(cyclopentadienyl)tris(dimethylamido)hafnium adsorbed on a full inhibitor layer of HCOOH (bound by HCOOH + OH* → CHO2* + H2O; 4.1 per nm²) on a-SiO2 with a surface OH coverage of 4.1 per nm² (supercell area of 1.45 nm²) was studied in r2SCAN+rVV10 (remark: one patch of a glass that a learned potential made; the slab has a lower form), where its minimum Hf(molecule)–O(inhibitor) distance equals 3.73 Å, its height of the precursor Hf atom above the topmost heavy atom of the undisturbed layer equals 2.2 Å and its net charge of the adsorbed molecule by Bader charge analysis equals 0.03 e.